Simulation summary

Calculations on the (110) surface of Mg3Ir2Ag (P4/mmm) (9.0 Å film) with HSE yield a work function of 4.22 eV. With vdW-DF-cx, we obtain for the (110) facet of L21 AlAu2Sc (11.5 Å film) a work function of 3.81 eV. With r²SCAN, we obtain for the (10-10) facet of Ga3RuSr2 (P63/mmc) (14.9 Å film) a work function of 2.24 eV. Calculations on the (111) facet of La6NiSn2 (Fm-3m) (17.6 Å film) with SG4 yield a work function of 2.67 eV.